Simulation summary

compound; case; method; remark; transition-state energy referenced to the reactants at infinite separation [eV]; activation barrier from the adsorbed state [eV]
amorphous Al2O3 surface bearing 7.2 OH groups per nm²; "reaction [C2H3O2]* + AlMe2(OiPr) → Me* + [C2H3O2]AlMe(OiPr)* (AlMe2(OiPr) = isopropoxodimethylaluminium) at a full inhibitor layer of acetic acid (bound by AcOH + OH* → C2H3O2* + H2O; 5.4 per nm²), less one molecule per cell,, cell footprint 1.11 nm²"; ωB97M-V//r2SCAN+rVV10; "not checked against measurements; an unconfirmed saddle; one patch of a glass that a learned potential made; the reference layer relaxed to a lower form; the slab has a lower form"; 0.28; 2.01